## Hf2Mn3Fe (P6_3/mmc, #194)
PET-OMat-S (machine-learned potential) results
lowest optical phonon at the zone centre (negative if imaginary): 75.65 cm⁻¹